crystal & system & method & remark & result \\
\hline
aqueous oxidation of the Si-Si bond of Si(OH)-Si at a corner of a ten-atom cage cut from silicon and capped with H, as on a (111) face (a cluster model of silicon) by peracetic acid & 3 further explicit waters, etchant at 1 mol/L, multistep oxidation & ωB97M-V/SMD//B3LYP-D4 & this method missed its lab check & effective activation Gibbs energy at 25 °C (maximum rise above the lowest preceding minimum, reactants included) 88.8 kJ/mol; lg(k/s⁻¹) per bond from Eyring theory at 25 °C and c(etchant) = 1 mol/L -2.8; log_10 of the per-bond second-order Eyring rate constant (M⁻¹ s⁻¹) at 25 °C in the dilute limit -2.8 \\
Co-doped polar orthorhombic HfO$_{2}$ (Pca2₁) with Co on 6.25% of cation sites and charge-compensating vacancies on 3.12% of O sites & stress-free, one quasi-random Hf30Co2O62 cell, single domain, axis 1 the long one and 3 along the polarization as counted from fluorite & r²SCAN+rVV10 & not checked against measurements & piezoelectric tensor component e$_{33}$ -1.16 C/m²; piezoelectric tensor component e$_{31}$ -1.39 C/m²; piezoelectric tensor component e$_{32}$ -1.44 C/m²; piezoelectric tensor component e$_{15}$ -0.22 C/m²; piezoelectric tensor component e$_{24}$ 0.54 C/m² \\
amorphous multicomponent oxide with In, Ga and Zn cations in a mole ratio of 2:2:1 & Ga atom (bonded to 4 O at 1.84 to 1.93 Å), defect-free, quenched sample 6 & r2SCAN & such values missed their lab check; a learned potential made the glass & ⁷¹Ga QCC (C_Q) 12.3 MHz; quadrupolar asymmetry parameter η$_{Q}$ 0.88 \\
polar orthorhombic (Pca21) HfO2 with Si on 6.25% of the cation sites & clamped to the polar phase's (001) plane at -3% biaxial strain, in its own lowest orientation, one quasi-random Hf30Si2O64 cell & r²SCAN+rVV10 & - & mean q$_{B}$(Si) 3.30 e; mean q$_{B}$(Hf) 2.73 e; mean q$_{B}$(O) -1.38 e \\